Simulation summary

Compound; Space group; System; Functional; Result
ZrTiN2; R-3m; spin-orbit: if heavy; DFT-r2SCAN; line resistivity at 8 nm linewidth and 300 K (square cross-section, r2SCAN with any spin-orbit coupling correction) 27.9 uOhm cm
Sc4MgB6; Cmmm; spin-orbit: if heavy; DFT-r2SCAN; line resistivity at 8 nm linewidth and 300 K (square cross-section, r2SCAN with any spin-orbit coupling correction) 23.7 uOhm cm
Y4Ga2N; I4/mmm; -; DFT-r2SCAN; "line resistivity at 8 nm linewidth and 300 K (square cross-section, r2SCAN with any spin-orbit coupling correction) 104.3 uOhm cm; τ_Drude (300 K, r2SCAN, SOC-corrected where applicable) 12.7 fs; phonon-limited electrical resistivity at 77 K from the Ziman formula 15.16 uOhm cm; plasma frequency (r2SCAN, with any SOC correction) 2.23 eV; d ln ρ_e-ph/dT at T = 300 K (r2SCAN, SOC-corrected where applicable) 0.351 % per K; resistivity along the most resistive direction divided by that along the least resistive (r²SCAN, any spin-orbit correction included) 1.59"
Mo5SiP4; P-6m2; spin-orbit: if heavy; DFT-r2SCAN; line resistivity at 8 nm linewidth and 300 K (square cross-section, r2SCAN with any spin-orbit coupling correction) 20.6 uOhm cm
fluorite-type cobalt disilicide; -; spin-orbit: if heavy; DFT-r2SCAN; line resistivity at 8 nm linewidth and 300 K (square cross-section, r2SCAN with any spin-orbit coupling correction) 19.1 uOhm cm